crystal; space group; system; method; result
TbRu2Ge2; I4/mmm; (001) surface; learned potential, on a structure that it relaxed and DFT didn't; "E_ads(H) (MLIP relaxation and energy) 0.06 eV; ΔE_ads of CH3 (ML potential for both geometry optimisation and energy) 0.54 eV; adsorption energy difference E_ads(H) − E_ads(CH3) from MLIP relaxations -0.48 eV"
Ba2NbMo3P4; P42/mcm; -; PBE; mean atomic volume 21.3 Å^3/atom
Be(OH)2 (beryllium dihydroxide); No. 115; (001) slab; r2SCAN+rVV10; surface energy 0.37 J/m2
Hg2BiF7; No. 8; -; r2SCAN; magnetic moment 0.00 μB per atom